## stishovite (SiO2) (P42/mnm)
BKS (force field) results
total-energy difference E − E_C2221: -118.6 meV per atom